DFT results

## Zr2NTe [P63/mmc]
GGA-PBEsol results
enthalpy of formation: -1.34 eV per atom

## tetragonal GaInLaY [P4mm, #99]
HSE results
remark: doubtful: it includes the strain energy of another functional's geometry
enthalpy of formation: -0.64 eV per atom

## monoclinic ordered WTe1.5Se0.5 [Cm, #8]
LDA results
remark: doubtful: it includes the strain energy of another functional's geometry
enthalpy of formation: -0.20 eV per atom

## Sr2SbBr [I41/amd]
r²SCAN results
enthalpy of formation: -1.79 eV per atom

## Cu2HgSnSeSTe2 [P1]
mBEEF results
remark: doubtful: it includes the strain energy of another functional's geometry
enthalpy of formation: -0.24 eV per atom

## tetragonal AgCdSn2Sr [I-4m2, #119]
HSE results
remark: doubtful: it includes the strain energy of another functional's geometry
enthalpy of formation: -0.39 eV per atom

## tetragonal AuIn4Pd [P4/mmm, #123]
optB88-vdW results
enthalpy of formation: -0.29 eV per atom

## Cu3Si [P63/mmc]
LDA results
enthalpy of formation: -0.10 eV per atom
experiment: Cu3Si (phase not stated): formation enthalpy = -13.6 kJ/mol, or -0.0352 eV/atom

## tetragonal HfSnV [I4/mmm, #139]
HSE results
enthalpy of formation: -0.27 eV per atom

## tetragonal Ba2CaRuSe6 [I4/m, #87]
SevenNet-l3i5 (machine-learned potential) results
enthalpy of formation: -1.15 eV per atom

## trigonal BaO8PdV2 [P-3, #147]
r²SCAN results
enthalpy of formation: -2.22 eV per atom

## hexagonal AgAlY [P63/mmc, #194]
MACE-MPA-0 (machine-learned potential) results
enthalpy of formation: -0.41 eV per atom